Cu₂FeSiS₄ (I-42m) by DFT (r2SCAN) (remark: without LO-TO splitting) -> maximum zone-center phonon frequency (no LO-TO splitting) 493 cm-1
antiperovskite Sc₃SnC by DFT (r2SCAN) -> αV/3 at 1000 K 9.9 10⁻⁶/K, αV/3 at 1300 K 10.0 10⁻⁶/K
Cu₂GaBSe₄ (I-4), absolute temperature 300 K by DFT (r2SCAN) -> upper cut-off frequency enclosing 50% of the integrated spectral thermal conductivity κ(ω) for 100 nm grains 50 cm-1, upper cut-off frequency enclosing 90% of the integrated spectral thermal conductivity κ(ω) for 100 nm grains 104 cm-1
SrFe₃(CO₃)₄ (R3) by r²SCAN+U (remark: has imaginary modes; may be too low, without LO-TO splitting) -> maximum phonon frequency 1595 cm-1
Cu2MnIn (Fm-3m) by DFT (r2SCAN) -> frequency of the most intense Raman mode 130 cm-1
MgHg3Te4 (I-42m), electrons by r²SCAN with spin–orbit coupling (remark: The undoped crystal's own electrons and holes change the coefficient by 10 μV/K or more up to 10¹⁸ per cm³ at 600 K and up to 10¹⁸ at 900 K, and the second set's often at heavier doping and lower temperature too. Those values hang on the gap, and on giving electrons and holes the same relaxation time. r2SCAN usually makes a gap too narrow. HSE06 gives these bands a gap of 0.54 eV) -> thermoelectric power at 600 K and a carrier density of 1e+18 cm⁻³ -155 μV K⁻¹, thermoelectric power at 600 K and a carrier density of 1e+19 cm⁻³ -83 μV K⁻¹
SrHfTe₃ (C2/m) by r²SCAN+rVV10 (remark: without LO-TO splitting) -> maximum zone-center phonon frequency (no LO-TO splitting) 167 cm-1
NiMnS₄ (C2/m) by r²SCAN+rVV10 -> phonon band center 250 cm-1, θD (from mean phonon frequency) 480 K, largest gap in the phonon spectrum 11 cm-1, zero-point energy 46.5 meV per atom, cv at 298 K 0.542 J/(g K)